First-principles data

ωB97M-V//ωB97X-D3(BJ) run on gas-phase dissociation Ir(MeCp)(C2H4)⁻ → Ir(C2H4)⁻ + MeCp (remark: not checked against measurements; a ground state's spin is unsure; spin-contaminated) finished: ΔE_diss(0 K) = 4.23 eV
optB88-vdW//r²SCAN+rVV10 run on bare Ru(0001) surface, reaction TiCl4 → TiCl4* (between the inhibitors) at a full inhibitor layer of bis(dimethylamino)dimethylsilane (bound by SiMe2(NMe2)2 → SiC6H17N2* + ½ H2; 1.9 per nm²), surface cell area 1.57 nm² (remark: not checked against measurements; the inhibitors move aside, over an unknown barrier; the top may be a constrained point on the way into the layer) finished: energy of the transition state with respect to the separated reactants = -0.62 eV
r²SCAN+rVV10 run on clean AlN(10-10) with adsorbed XeF2, coverage 1.08 per nm², reacted: split into Xe (on Al) and 2 × F (on Al), 2 Xe-F bonds opened finished: min. d(Xe–Al), adsorbate Xe to surface Al = 2.96 angstrom, min. d(F–Al), adsorbate F to surface Al = 1.67 angstrom
ωB97X-D3(BJ) run on gaseous HfEt(NMe2)3, name: tris(dimethylamido)(ethyl)hafnium finished: Hf–C distance (center to ligand) = 2.259 angstrom, Hf–N distance (center to ligand) = 2.037 angstrom, smallest C–Hf–N bond angle = 106 degrees, θ_max(C–Hf–N) = 108 degrees, N–Hf–N valence angle = 112 degrees